First-principles data

[optB86b-vdW] InSiS (space group R-3m): volume = 24.6 Å³ per atom
[r2SCAN] ZrMoN2 (space group Pnma): volume = 10.9 Å³ per atom
[r2SCAN] Mg4(SO4)3(SeO4) (space group P-4m2): volume = 10.5 Å³ per atom
[r²SCAN+rVV10] AgScTe2 (space group P3m1): volume = 28.9 Å³ per atom
[r2SCAN] Ba3Th3Ni2Zn4Si6 (space group C2/m): volume = 23.2 Å³ per atom
[r2SCAN] ordered ZrCuGe0.5Si0.5 (space group I4mm): volume = 15.9 Å³ per atom
[r2SCAN] NdYB2N4 (space group P1): volume = 11.7 Å³ per atom
[r²SCAN+rVV10] K2HfGeO5 (space group Cmcm): volume = 14.3 Å³ per atom
[r²SCAN+rVV10] CrSCl (chromium sulfide chloride) (space group Pmmn): volume = 19.9 Å³ per atom
[r²SCAN+rVV10] BaSb2Te4 (space group C2/m): volume = 38.4 Å³ per atom
[r2SCAN] Ta5NbC6 (space group C2/m): volume = 11.1 Å³ per atom
[r2SCAN] UB6O12 (space group R-3): volume = 15.2 Å³ per atom